Calculations on the (111) surface of Ni3SnN (space group Pm-3m) (no spin) with DFT-r2SCAN yield a work function of 4.81 eV.

Calculations on Ca4Ga5As (space group Cm) with the learned potential PET-MAD, at its own relaxed structure and not DFT's yield a volume in a learned potential, at its own relaxed structure of 22.65 Å³ per atom, a formation energy in a learned potential, at its own relaxed structures of -0.718 eV per atom and an energy above rivals in a learned potential, at its own relaxed structures of 76 meV per atom.

Calculations on the zinc cobalt telluride Zn₃CoTe₅ (space group #14) with r2SCAN+rVV10 yield a volume of 26.8 Å³/atom.

Calculations on the (101) surface of LaTiN2 (space group P4/nmm) with DFT-r2SCAN yield a work function of 2.60 eV.

Calculations on the cobalt palladium hydride CoPd₂H₂ (space group #166) with DFT-r2SCAN yield a density of 9.87 g/cm³, an energy above competing phases of 133 meV/atom, a cohesive energy of 3.47 eV/atom and a states at Fermi level of 0.36 per eV per atom.

Calculations on intermetallic V₅Mn₂Zn₃ (space group #25) with DFT-r2SCAN yield a formation energy of -0.11 eV/atom.

Calculations on the lithium zinc indium telluride LiZn₂InTe₄ (space group #121) with DFT-HSE06 yield a theoretical band gap of 2.19 eV.

With r2SCAN+rVV10, we obtain for intermetallic AuZn₂Bi (space group #164) a density of 11.16 g/cm³, an energy above competing phases of 151 meV/atom, a cohesive energy of 2.43 eV/atom and a states at Fermi level of 0.29 per eV per atom.